DFT results

## V₂Pd (space group P4/nmm), (100) slab, film 7.4 angstroms in thickness
PBEsol results
D(E) averaged from about 0.2 eV below to about 0.2 eV above EF: 1.277 states/eV per atom
spin polarization near the Fermi level: 1.53 %
maximum local spin moment: 0.966 μ_B